First-principles data

formula & space group & case & functional & lowest plasmon energy (best-conducting or mean polarization) [eV] \\
\hline
HgKSn & P6$_{3}$/mmc & - & r²SCAN+rVV10, for the best-conducting or the mean polarisation & 8.92 \\
InTeY & P4/nmm & - & r²SCAN+rVV10, for the best-conducting or the mean polarisation & 1.71 \\
Cs$_{2}$Cu$_{3}$Se$_{3}$ & Cm & - & r²SCAN+rVV10, for the best-conducting or the mean polarisation & 1.45 \\
Mg$_{4}$Rh$_{2}$SnZn & P4/mmm & - & r²SCAN+rVV10, for the best-conducting or the mean polarisation & 15.68 \\
CuNiSiSr & R3m & wavelength: 633, thickness: 10 & PBEsol, for the best-conducting or the mean polarisation & 12.85 \\
CaSn3 & Pm-3m & wavelength: 633, thickness: 10 & PBE, for the best-conducting or the mean polarisation & 12.89 \\
IrLuSi & Pnma & - & r²SCAN, for the best-conducting or the mean polarisation & 19.07 \\
CoSiTa$_{4}$ & P4/mcc & - & r²SCAN+rVV10, for the best-conducting or the mean polarisation & 21.41 \\